First-principles data

crystal	symmetry	case	method	remark	intrinsic resistivity at 300 K [μΩ cm]	experiment
PdPtRhY	Pmmm, orthorhombic	at the lattice parameters of ScRhPtPd	PBEsol	-	13.0	-
Ti2Hf2CN3	Pmmm, orthorhombic	-	PBEsol	-	15.4	-
RuLaC2	Amm2, orthorhombic	-	PBEsol	-	62.4	-
GaCuSrN	P4/nmm, tetragonal	-	PBEsol	-	25.5	-
SnSc4B2Se	P-6m2, hexagonal	-	PBEsol	-	62.5	-
Zn3Pt5	R-3m, rhombohedral	-	r2SCAN	-	11.2	-
fcc Cu	-	+1.8% shear deformation between [001] and [110]	r2SCAN	-	1.7	unstrained Cu (Fm-3m): resistivity 1.724 μΩ cm (293 K)
Cu2Ru4MoW	Amm2, orthorhombic	-	PBEsol	-	42.0	-
SnZnTi2	I4/mmm, tetragonal	-	r2SCAN	-	20.3	-
SnAlY6	P4/mmm, tetragonal	at the lattice parameters of Sc6AlSn	r2SCAN	-	55.5	-
GaCu3Y2	Cm, monoclinic	-	PBEsol	-	48.7	-
BaTaRuAs2	I-4m2	-	r2SCAN	-	88.3	-
Os3Sc3Ge2Si	P-62m, hexagonal	-	PBEsol	-	109.7	-
PtLaGe	P6_3/mmc, hexagonal	-	PBEsol	doubtful	104.9	-
AlIr	Pm, monoclinic	at the lattice parameters of AgAl	PBEsol	-	49.3	-
AlB2-type TiB2	P6/mmm, hexagonal	-	r2SCAN	doubtful: two programs disagree under PBEsol	6.7	resistivity 9 μΩ cm (298 K, probably sintered sample)
HfNbSi	Ima2	-	r2SCAN	-	30.1	-
Zr3Sc	P4/mmm, tetragonal	at the lattice parameters of YZr3	PBEsol	-	98.9	-
Y2SiSe	I4_1/amd, tetragonal	-	PBEsol	doubtful	34.5	-
ZnCuNiTa	F-43m, cubic	-	PBEsol	-	34.9	-
MgYAg2	Fm-3m	-	r2SCAN	-	23.5	-
Y3MgO	Pm-3m, cubic	-	r2SCAN	-	29.2	-
ZnCuMg	Imma, orthorhombic	-	PBEsol	-	5.1	-
InCuMg	F-43m, cubic	-	r2SCAN	-	4.9	-